DFT results

Zr₂ZnGe (P4/mmm) by HSE06 -> calculated electronic band gap 0.00 eV
Sn₃WS₂Se₃ (P3m1) by r2SCAN -> calculated electronic band gap 0.00 eV
Y3Ru2Cd (P4/mmm) by HSE06 -> calculated electronic band gap 0.00 eV
Y₆CrIn₂N₃ (C2/m) by PBEsol -> calculated electronic band gap 0.00 eV
BaSrAg₂As₂ (P3̄m1) by HSE06 -> calculated electronic band gap 0.47 eV
Sn4TiS4Se6 (P3m1) by rVV10 -> calculated electronic band gap 0.22 eV
Sn3Ge3SiC (Pm) by vdW-DF3-opt2 (remark: doubtful: this method may have relaxed the cell to another structure than the given one) -> calculated electronic band gap 0.00 eV
TlVOBr₃Cl (P1) by LDA (remark: doubtful: the gap is so narrow that the bands may be crossed or inverted) -> calculated electronic band gap 0.04 eV
CoSbTe (P2₁3) by LDA+U -> calculated electronic band gap 0.19 eV
AuAl (P213) by HSE12s+SOC -> calculated electronic band gap 0.00 eV; vs expt.: AuAl (phase not stated): band gap = 0 eV (metallic, no gap)
Al₂BP₃ (P3m1) by DD-RSH-CAM -> calculated electronic band gap 1.79 eV
SrRu₂BGe₂ (P4/mmm) by HSE06 -> calculated electronic band gap 0.00 eV